Within vdW-DF-cx, the (001) surface plane of thorium nitride chloride (ThNCl) (space group P4/nmm, no. 129) is found to have an ionization potential of 5.82 eV. Within r2SCAN+rVV10, the (010) surface of Ge5O6F8 (space group C2/m) is found to have an ionization potential of 10.53 eV.